Br-terminated Ge(111) (one Br per surface Ge atom), etch step Br2(g) → Br (on a further Br) + Br (on the site's neighbour Br and a further Br), with none of the surface's bonds parted (the first reaction of Br2 near the Ge-Ge back bond of (*Ge)3GeBr), simulation box with 1.25 nm² in-plane area / rev-vdW-DF2//r²SCAN+rVV10 (remark: not checked against measurements) / reactant adsorption energy (negative if bound) -0.24 eV / E(product) − E(separated reactants) 1.14 eV
SiO2 on strained Si0.75Ge0.25(001), lattice-matched in-plane to Si, Si dangling bond (backed by two Si and one Ge, a model of the Pb1 centre) near the interface, 1.0 Å into the Si0.75Ge0.25 from interface 1, total charge 0, reaction: Si-H + HCl → Si-Cl + H2 / r2SCAN (remark: one path at one site in one model; not checked against measurements) / EIS − [E(neutral passivated site) + E(HCl, gas)] 0.62 eV / energy at the top of the reaction barrier, taking the isolated uncharged passivated site plus HCl in vacuum as zero 1.75 eV / ΔE of the final state (reference: passivated site alone at q = 0 and free HCl) 0.83 eV / asymptotic reaction energy (separated reactants to separated products) 0.06 eV
homogeneous gas-phase step Sc(N(CH3)2)3 + O ⟶ OH + Sc(CH3NCH2)(N(CH3)2)2 / PBE0-D3(BJ)//ωB97X-D3(BJ) (remark: the same calculation in ωB97M-V missed its lab check on transition metals' reaction enthalpies) / ΔH_rxn at 298 K -94.3 kJ mol⁻¹
the gas-phase protolysis RhCl3 + PH3 → Rh(PH2)Cl2 + HCl / transition-state theory with Eckart tunneling on ωB97M-V//ωB97X-D3(BJ) (remark: this method missed its lab check on rates; in ωB97M-V at 300 °C it's limited by collisions, so only an upper bound; a ground state's spin is unsure; needs a change of spin, so may be far slower; overstated, as the saddle lies below the reactants) / log₁₀ reaction probability per collision (100 °C, singlet surface, high-pressure limit) 0.0 / log₁₀ reaction probability per collision (200 °C, singlet surface, high-pressure limit) 0.0 / log₁₀ reaction probability per collision (300 °C, singlet surface, high-pressure limit) 0.0 / log₁₀ reaction probability per collision (400 °C, singlet surface, high-pressure limit) 0.0
InN(0001)-2×2, N adatom structure, H-covered, reaction B(C2H5)3(g) + H* → B(C2H5)2* + C2H6(g) (exchange with a surface group; the molecule's C atom bonds to the surface group's H atom, and the rest of the molecule stays on the surface) at a surface N adatom, slab model with a 1.30 nm² lateral cell / transition-state theory on HSE06-D3(BJ)//r²SCAN+rVV10 (remark: not checked against measurements) / log10 of the surface reaction rate constant in s⁻¹, starting from the adsorbed state, at 400 °C -1.0 / log10 of the surface reaction rate constant in s⁻¹, starting from the adsorbed state, at 550 °C 1.7 / log10 of the surface reaction rate constant in s⁻¹, starting from the adsorbed state, at 700 °C 3.5
gas-phase ion-pair formation e⁻ + MgCp(iPr) → Mg(iPr)⁺ + Cp⁻ + e⁻ / r²SCAN-D4//ωB97X-D3(BJ) (remark: not checked against measurements) / 0 K thermochemical threshold energy 8.11 eV
wurtzite AlN [P63mc], Cr on Al's site, charge -2, spin 5/2, about C3v symmetry / DD-PBE0 on HSE06 geometries / combined contribution of all aluminum atoms to the net spin magnetisation 0.37 electrons / combined contribution of all chromium atoms to the net spin magnetisation 4.21 electrons / combined contribution of all nitrogen atoms to the net spin magnetisation 0.43 electrons
gaseous HfF4(PMe3), name: tetrafluoro(trimethylphosphine)hafnium / binary-encounter-Bethe (BEB) theory on G0W0 levels//ωB97X-D3(BJ) (remark: not checked against measurements) / total electron ionization cross section at 12 eV 0.226 Å² / total electron ionization cross section at 15 eV 1.11 Å² / total electron ionization cross section at 20 eV 5.37 Å² / total electron ionization cross section at 30 eV 12.1 Å² / total electron ionization cross section at 50 eV 18.3 Å² / total electron ionization cross section at 70 eV 20.3 Å²
anatase TiO2 supercell of 16 formula units with 1 Be and 2 Sb substituting for Ti, most stable arrangement identified, cell fully relaxed at 0 GPa / LDA (remark: the same calculation in r2SCAN+rVV10 missed its lab check; the rutile cell is partly reconstructed; the rutile cell can't hold a distortion that may lower it; these methods wrongly put other TiO2 phases below rutile) / total-energy difference (this phase minus rutile) 36.9 meV per formula unit
thermal ALD of Ni2Si on Ni-terminated δ-Ni2Si(100) (axes b < a < c) from Ni(EtCp)2, then Si2Cl6, then H2, doses: 10 Pa for 2 s then 100 Pa for 10 s then 100 Pa for 10 s, with 5 s purges / a mean-field microkinetic model on rev-vdW-DF2 (worse than guessing on published processes) (remark: this model missed its lab check; growth from the precursor alone may be false; the model has no sink for the precursor's carbon, so any that stays limits growth; rests on which adsorbates are assumed to crowd each other; the precursor may go on decomposing, so the real window may end far lower; the film may be impure) / onset temperature of the ALD window in a scan from 50 to 400 °C 75 °C
HBr/GaSb(110) adsorption system with a bare substrate, coverage 0.63 per nm², reacted: split into Br (on Ga) and H (on Sb), 1 Br-H bond opened / HSE06-D3//r²SCAN+rVV10 (remark: the same calculation in r2SCAN+rVV10 missed its lab check; other products may be lower) / ΔE_ads, reactive, from the gas phase (exothermic < 0) -1.17 eV
amorphous Hf2Si2O5N2, reaction Si-N + HBr → Si-Br + H-N of one molecule with one Si-N bond, at one 1.78 Å bond picked for a low transition state, with the attacked Si bonded to 2 O and 2 N, and the leaving N to 1 Si and 3 Hf at angles of 98°, 112° and 136° to the bond / r²SCAN+rVV10 (remark: a learned potential made the glass; other bonds change too) / ΔZPE of the pre-reaction complex (vs. free molecule + bare glass) 0.06 eV / ΔZPE of reaction (vs. free molecule + bare glass) 0.15 eV
V_Si near the Al2O3/Si(001) interface, 3.0 Å into the Si from interface 2, the lower (001) face of Si against Al2O3, at a site bonded to 4 Si, Fermi level at the VBM of Si, against Si / HISS (remark: one site in one model; a nearby site is lower; a lower state of another sort isn't counted; not checked against measurements) / formation energy (q = +1) 4.50 eV
isolated Ni adatom on Cu(110) under 1.5% biaxial compressive strain / transition-state theory on PBEsol with r²SCAN+rVV10's prefactor (remark: not checked against measurements; the prefactor is assumed, and may be tenfold off) / site-exchange rate per path with a top-layer atom, 25 °C 3.3e+07 s⁻¹ / site-exchange rate per path with a top-layer atom, 100 °C 3.6e+08 s⁻¹ / site-exchange rate per path with a top-layer atom, 250 °C 5.6e+09 s⁻¹ / site-exchange rate per path with a top-layer atom, 400 °C 2.6e+10 s⁻¹
an As vacancy near the interface of pseudomorphic Al0.25Ga0.75As on GaAs(001), 3.5 Å into the GaAs from interface 1, at a site bonded to 4 Ga / HSE06 (remark: one site in one model; this method missed its lab check) / isotropic Ga-69 hyperfine coupling constant of the atom with the largest spin density, charge state 0 1800.9 MHz
vacancy on the Si sublattice at the Mo/Si-terminated (103) facet of MoSi2 (C11b), surface reconstruction not considered / PBEsol + transition-state theory with r²SCAN vibrations (remark: the same calculation in r2SCAN missed its lab check on pure metals' adatoms; this ideal face wouldn't be stable in equilibrium; may not be converged with the cell's size) / decimal logarithm of the thickness-weighted surface mass diffusivity δD in cm³/s at 100 °C, [010] direction, in the stoichiometric crystal -44.1 / decimal logarithm of the thickness-weighted surface mass diffusivity δD in cm³/s at 300 °C, [010] direction, in the stoichiometric crystal -32.3 / decimal logarithm of the thickness-weighted surface mass diffusivity δD in cm³/s at 400 °C, [010] direction, in the stoichiometric crystal -29.0
unsupported (001) nanosheet comprising 2 cationic layers of orthorhombic Pca21-HfO2, polar c axis, coverage of 2 H2O per 26 Å² on each face / r²SCAN+rVV10 (remark: not checked against measurements; it may have no barrier to the lower form; only metastable) / ⟨M–O⟩ bond length of 4-coordinated O at the positive polar (P⁺) termination 2.22 Å / mean net Bader charge of O coordinated to 4 metal atoms at the positive polar face -1.33 e / average cation–OH bond length for 2-fold coordinated OH on the positive polar surface 2.19 Å / avg. Bader partial charge of OH (bound to 2 cations, positive polar surface) -0.70 e
rock-salt magnesia, platinum substitutional on magnesium (Pt_Mg), charge -1, spin 1/2, about D4h symmetry / HSE06 / combined contribution of all magnesium atoms to the net spin magnetisation 0.00 electrons / combined contribution of all oxygen atoms to the net spin magnetisation 0.26 electrons / combined contribution of all platinum atoms to the net spin magnetisation 0.75 electrons
glassy Ga2O3, O atom (bonded to 3 Ga; 2.98 Å from the defect) at interstitial H (charge -1; as a hydroxyl; nearest metals Ga at 2.5 Å, Ga at 2.5 Å, Ga at 2.7 Å, Ga at 3.2 Å and Ga at 3.2 Å) / r2SCAN (remark: such values missed their lab check; a learned potential made the glass; metals trap two of the electrons) / C_Q(¹⁷O) 5.46 MHz / η (EFG) 0.43
IGZO [P2/m], pair made of a zinc-on-gallium antisite and a nitrogen substitutional on oxygen (Zn_Ga–N_O), cation-ordered model, O sublattice site surrounded by 1 Ga + 3 In at 2.15 Å on average, spin moment 1 μB at charge +3 and 2 μB at charge +2, higher-energy local minimum at charge +2 / DD-r²SCAN + one-dimensional multiphonon theory with HSE06 coupling (remark: it has rearranged away from the named sites; an unsure charge correction; from an extrapolated curve; near or past the s-wave limit, so it only shows fast capture; such values missed their lab check badly, and real capture can be far faster) / electron capture cross-section σn at 300 K via direct multiphonon emission, defect charge q = +3 before capture 8.3e-12 cm²
bcc W Σ9 (114)[1-10] symmetrical tilt grain boundary containing Ni, 1.17 solute atoms/nm² / r2SCAN (remark: this method missed its lab check) / strongest-binding-site segregation energy, relative to the most stable site in bulk W (negative if bound) -1.69 eV
CHNH* dissociation to CNH* + H* on the (110) face of Al-terminated D0₂₃ (ZrAl3-type) ZrAl3 / RPBE//rev-vdW-DF2 (remark: a much lower path may exist) / barrier height from the adsorbed reactant to the transition state 1.40 eV
amorphous In-Ga-Zn oxide (In:Ga:Zn = 5:1:6), O atom (bonded to 1 In and 3 Zn; 3.69 Å from the defect) at an O vacancy (charge +2; the missing O was bonded to 2 In and 1 Ga; nearest metals Ga at 1.8 Å, In at 2.4 Å, In at 2.6 Å, Zn at 3.2 Å and In at 3.5 Å) / LAK on r²SCAN geometries (remark: such values missed their lab check; a learned potential made the glass) / C_Q(¹⁷O) 3.01 MHz
a-GaZnO (Ga:Zn = 5:1), O atom (neighbours Ga at 1.81 Å (which has 4 O), Ga at 1.83 Å (5 O), Zn at 2.12 Å (5 O); 2.91 Å from the defect) at an O vacancy holding one H (charge +1; as H on metal; the missing O was bonded to 3 Ga; nearest metals Ga at 1.7 Å, Ga at 2.7 Å, Ga at 2.8 Å, Ga at 3.1 Å and Ga at 3.4 Å) / LAK on r²SCAN geometries (remark: such values missed their lab check; a learned potential made the glass) / C_Q(¹⁷O) -4.86 MHz / η (EFG) 0.82